DFT results

compound	symmetry	case	functional	remark	result
MnS	P6₃/mmc, No. 194	under 2 GPa	GGA-PBE	doubtful	mean Fermi speed 3.510 10⁵ m/s
Ta₂NbCo₉	P3̄m1, No. 164	-	PET-OMat-S (machine-learned potential)	-	atomic volume 12.0 Å³/atom
TiCrN₂	P3̄m1, No. 164	ε_biax = +1% in the (0001) plane	PET-OMat-S (machine-learned potential)	-	atomic volume 9.3 Å³/atom
Cd₂Sn₄S₃Se₃	P2/m, No. 10	ε_biax = +2% in the (100) plane	PET-OMAD-S (machine-learned potential)	-	ΔE vs. the undeformed cell 4.362 meV/atom; mean in-plane normal stress in the tension-positive convention 1.460 GPa
Fe₂SSe	-	2D sheet, uniaxial strain of +1.5% parallel to the shortest primitive vector	GGA-PBE	-	ΔE vs. the undeformed cell 1.503 meV/atom; uniaxial stress (tension positive) 0.972 N/m
Zn3S2Se	P3m1	+1.5% biaxial strain in the (0001) plane	Stillinger-Weber (force field)	-	atomic volume 21.1 Å³/atom
Ba₂CuS₃	P6̄, No. 174	with the lattice vectors of Ba₂CuSe₃	PBE+D3(BJ)	-	total density of states (TDOS) at E_F 0.508 states/eV per atom; spin polarization near E_F -99.99 %; maximum atom-resolved spin moment 0.326 μ_B
antiperovskite Co₃AlC	-	-	r²SCAN	-	atomic volume 10.0 Å³/atom
LiW2O4	Fd-3m	-	r²SCAN	-	calculated VBM–CBM gap 0.00 eV
delta-WN	P-6m2	+3% biaxial strain in the (0001) plane, other dimensions held	r²SCAN	-	electronic density of states near the Fermi level (within about 0.2 eV) 0.543 states/eV per atom; mean Fermi speed 6.664 10⁵ m/s
Cd₂Zn₂SSe₃	Pm, No. 6	-	DFT-LDA	doubtful: it includes the strain energy of another functional's geometry	formation energy -0.60 eV/atom
InAlO₃	R32, No. 155	-	GGA-PBEsol	-	atomic volume 10.6 Å³/atom